Calculated properties

Compound, Symmetry, Functional, Result
RaBiO₃, R3, DFT (r2SCAN), compression modulus 80 GPa
Mn₂RhGe, I4̄m2, DFT (r2SCAN), formation enthalpy -0.40 eV per atom
PtGaTaTe₅, P6₃mc, r²SCAN+rVV10, total magnetic moment per atom 0.00 μB/atom
Zn2Au2O3, I41/amd, DFT (r2SCAN), density ρ 9.68 g/cm3; energy above the lowest-energy combination of other phases 162 meV atom⁻¹; cohesive energy of the solid 3.44 eV per atom